formula  system  theory  remark  ¹⁷O quadrupolar coupling constant C_Q [MHz]  asymmetry η_Q of the quadrupole coupling tensor
InGaZnO₄ in the amorphous state  O atom (bonded to 4 In; 3.06 Å from the defect) at interstitial H (charge +1; as a hydroxyl; nearest metals Ga at 2.3 Å, Zn at 2.5 Å, Zn at 2.5 Å, In at 2.6 Å and Zn at 2.7 Å)  r2SCAN  such values missed their lab check; a learned potential made the glass  3.61  0.31